Computed values

According to DFT-HSE06, PtCu₂Al(010) (C2/m) (8.3 Å film) (remark: doubtful: it includes the strain energy of another functional's geometry) has a surface energy of 1.83 J/m².
According to HSEsol+SOC, TaW₂MoN₄(11-20) (P-6m2) (5.7 Å film) has a density of states within about 0.2 eV of the Fermi level of 0.265 states/eV per atom.
According to DFT-r2SCAN, a neutral Ge vacancy (next to 2 Ge, 3 Sc and 4 Y) in YScGe2 (Pmc21) (32-atom cell) has a mean outward shift of the defect site's first shell of neighbours of -0.032 Å and a largest shift of a host atom of 0.142 Å.
According to optPBE-vdW, CmCl₃(0001) (P6₃/m) (6.2 Å film) (remark: doubtful: it includes the strain energy of another functional's geometry) has a surface energy of 0.50 J/m².
According to SevenNet-0 (machine-learned potential), MoPd8 (I4/mmm) has a volume of 15.4 Å³ per atom.
At the rSCAN level, Pb_Mg in spinel magnesium orthogermanate (1 in 16) shows a calculated widest gap near the Fermi level of 2.291 eV and a calculated gap between filled and empty levels of 2.291 eV. Experiment gives Mg2GeO4 (spinel, Fd-3m) an optical gap of 5.1 eV (film, spectroscopic ellipsometry).
According to DFT-r2SCAN, BNT (R3) has a lattice constant a of 5.465 Å and a lattice constant c of 13.62 Å.
At the r²SCAN+SOC level, Vac_V⁰ in VMnGa (I4mm) (27-atom cell) shows a density of states within about 0.4 eV of the Fermi level of 0.688 states/eV per atom.
At the DFT-PBEsol level, O_S (site 2 of 2) in Ge₃STe₂ (P1) (1 in 8) shows a lattice constant a of 4.208 Å, a lattice constant b of 7.044 Å, a lattice constant c of 10.59 Å, a mean distance from the doped site to its 3 nearest neighbours of 2.019 Å and a change in volume per atom of -0.259 %.
According to DFT-HSE06, Ga_Au⁰ in TiAuZnGa (Pmmm) (32-atom cell, from the pure elements) (remark: doubtful: it includes the strain energy of another functional's geometry) has a defect formation energy of -0.44 eV.
According to DFT-PBEsol, the (100) surface of CaBe2N2 (I4/mcm) (8.3 Å film) has an ionization potential of 5.08 eV.
At the r²SCAN+SOC level, Ga_Au (14-fold site) in CaNi₄Au₈ (C2/m) (1 in 16) shows a density of states within about 0.4 eV of the Fermi level of 0.705 states/eV per atom.
At the DFT-HSE06 level, K₃WS₄(001) (I-43m) (11.4 Å film) (remark: doubtful: it includes the strain energy of another functional's geometry) shows a surface energy of 0.21 J/m².
According to r²SCAN+D3(BJ), a sheet of GaTeSiAs (P3m1) (2 layers) (remark: doubtful) has an ionization potential of 5.52 eV.
At the DFT-r2SCAN level, Co₅Cu₂(100) (Immm) (6.2 Å film) (remark: doubtful) shows a spin polarisation near the Fermi level of -63.58 %.
At the BEEF-vdW level, Zr₆ZnSb₂(10-10) (P-62m) (19.8 Å film) shows a work function of 3.84 eV.